{"formula": "InGa2Al2As5", "sg": "R3m", "xc": "PBEsol", "hole mass (harmonic mean over directions) [m_e]": 0.118}
{"formula": "AuRbSe", "sg": "Cmcm, No. 63", "xc": "PBE", "hole mass (harmonic mean over directions) [m_e]": 0.863}
{"formula": "BaHf2O6Pb", "sg": "P4/mmm, No. 123", "xc": "WC", "remark": "doubtful", "hole mass (harmonic mean over directions) [m_e]": 1.698}
{"formula": "copper diphosphide", "sg": "P2_1/c, No. 14", "case": "under +1.5% shear between [010] and [001]", "xc": "LDA", "remark": "doubtful", "hole mass (harmonic mean over directions) [m_e]": 0.359}
{"formula": "beta-quartz silica", "case": "+4.5% biaxial (0001) strain at constant perpendicular cell length", "xc": "PBE", "remark": "doubtful", "hole mass (harmonic mean over directions) [m_e]": 2.777}
{"formula": "monoclinic HfO2", "sg": "P21/c", "case": "-2% biaxial strain in the (001) plane", "xc": "PBE", "remark": "doubtful", "hole mass (harmonic mean over directions) [m_e]": 3.008, "energy relative to the unstrained cell [meV/atom]": 12.41}
{"formula": "ordered Sc0.5In0.25Ga0.125Al0.125N", "sg": "Cm, No. 8", "case": "uniaxial strain ε = +3% along [010]", "xc": "LDA", "hole mass (harmonic mean over directions) [m_e]": 0.562}
{"formula": "SnGeSSe", "sg": "Pmc21", "case": "+2% biaxial strain in the (001) plane", "xc": "optB88-vdW", "hole mass (harmonic mean over directions) [m_e]": 0.463, "energy relative to the unstrained cell [meV/atom]": 4.441, "mean in-plane stress, positive in tension [GPa]": 1.282}
{"formula": "ferruccite (NaBF4)", "sg": "Cmcm", "xc": "PBEsol", "remark": "doubtful", "hole mass (harmonic mean over directions) [m_e]": 6.296}
{"formula": "SnCSi2O8", "sg": "Imm2", "xc": "WC", "remark": "doubtful", "hole mass (harmonic mean over directions) [m_e]": 1.755}
{"formula": "AlGa5P6", "sg": "Cm, No. 8", "xc": "PBEsol", "hole mass (harmonic mean over directions) [m_e]": 0.229}
{"formula": "BaCa2S3", "sg": "P-3m1, No. 164", "xc": "GLLB-SC", "hole mass (harmonic mean over directions) [m_e]": 0.600}
{"formula": "SnSi5C6", "sg": "P3m1", "case": "+3% uniaxial strain along [11-20], other dimensions held", "xc": "PBE", "hole mass (harmonic mean over directions) [m_e]": 0.619}
{"formula": "Be3CaO4", "sg": "Amm2, No. 38", "xc": "PBE", "remark": "doubtful", "hole mass (harmonic mean over directions) [m_e]": 2.457}
{"formula": "Mg2GeSiO6", "sg": "Cc", "case": "+3.6% uniaxial strain along [010], other dimensions held", "xc": "r2SCAN", "hole mass (harmonic mean over directions) [m_e]": 4.136, "uniaxial stress, positive in tension [GPa]": 4.897}
{"formula": "PbBiFeTiO6", "sg": "Imm2", "xc": "PBEsol", "hole mass (harmonic mean over directions) [m_e]": 1.986, "largest spin moment on one atom [μB]": 3.862}
{"formula": "PbSi5C6", "sg": "P31m", "xc": "GFN1-xTB (tight binding)", "hole mass (harmonic mean over directions) [m_e]": 1.016, "shear modulus (Hill average) [GPa]": 117.1, "Young's modulus (Hill average) [GPa]": 290.3, "elastic constant C11 [GPa]": 358.2, "elastic constant C12 [GPa]": 116.5}
{"formula": "K2TaNbO6", "sg": "P4/mmm", "case": "+2.4% shear strain between [100] and [001]", "xc": "r2SCAN+rVV10", "remark": "doubtful", "hole mass (harmonic mean over directions) [m_e]": 1.618}
{"formula": "O3SnTi", "sg": "Amm2, No. 38", "case": "at p = 5 GPa", "xc": "PBE", "hole mass (harmonic mean over directions) [m_e]": 0.423}
{"formula": "HgS2Sn", "sg": "R3m, No. 160", "xc": "rev-vdW-DF2", "remark": "doubtful", "hole mass (harmonic mean over directions) [m_e]": 0.732}
{"formula": "ordered In0.5Ga0.5S0.5Se0.5", "sg": "P-6m2, No. 187", "xc": "LDA", "hole mass (harmonic mean over directions) [m_e]": 0.368}
{"formula": "AlInN2", "sg": "Cm", "case": "+1.5% biaxial strain in the (001) plane", "xc": "LDA", "hole mass (harmonic mean over directions) [m_e]": 0.387}
{"formula": "PbBr2", "case": "sheet", "xc": "LDA", "remark": "doubtful", "hole mass (harmonic mean over directions) [m_e]": 2.697}
{"formula": "Sc2InN3", "sg": "P-3m1", "case": "-2% uniaxial strain along [0001]", "xc": "PBE", "remark": "doubtful", "hole mass (harmonic mean over directions) [m_e]": 0.557}
{"formula": "Au3NbSe4", "sg": "P-43m, No. 215", "xc": "PBEsol", "hole mass (harmonic mean over directions) [m_e]": 0.466, "shear modulus (Hill average) [GPa]": 15.11, "Young's modulus (Hill average) [GPa]": 39.67, "elastic constant C11 [GPa]": 66.27, "elastic constant C12 [GPa]": 19.90}
{"formula": "B6NSb5", "sg": "P31m, No. 157", "xc": "revPBE", "hole mass (harmonic mean over directions) [m_e]": 0.323}
{"formula": "ordered ZnGa0.5Al1.5O4", "sg": "Cm, No. 8", "case": "under biaxial strain of -3% in the (010) plane", "xc": "LDA", "remark": "doubtful", "hole mass (harmonic mean over directions) [m_e]": 1.560}
{"formula": "O7Pb3Zr2", "sg": "I4/mmm, No. 139", "case": "at p = 6 GPa", "xc": "PBE", "hole mass (harmonic mean over directions) [m_e]": 0.492}
{"formula": "ordered NaTa0.5Nb0.5O3", "sg": "Fm-3m, No. 225", "case": "uniaxial strain ε = +1% along [110]", "xc": "PBEsol", "remark": "doubtful", "hole mass (harmonic mean over directions) [m_e]": 1.607}
{"formula": "Al4TeSeS2", "case": "sheet", "xc": "r2SCAN", "hole mass (harmonic mean over directions) [m_e]": 0.256}
{"formula": "Cd3Mg3SeTe5", "sg": "P3m1, No. 156", "case": "under biaxial strain of +3.6% in the (10-10) plane", "xc": "r2SCAN", "hole mass (harmonic mean over directions) [m_e]": 0.362, "energy relative to the unstrained cell [meV/atom]": 15.80, "mean in-plane stress, positive in tension [GPa]": 2.148}
{"formula": "F3O4PSn3", "sg": "R3, No. 146", "xc": "LDA", "hole mass (harmonic mean over directions) [m_e]": 2.506}